{"compound": "La3HfAs4", "space_group": "Cmmm", "method": "r2SCAN+rVV10", "unscreened plasma energy of free electrons [eV]": 3.49, "lowest plasmon [eV]": 0.93, "width of clear window above plasmon [eV]": 0.16, "sunlight absorbed by an opaque piece [%]": 62, "daylight through a 10 nm film [%]": 38, "width of hyperbolic range [eV]": 0.00}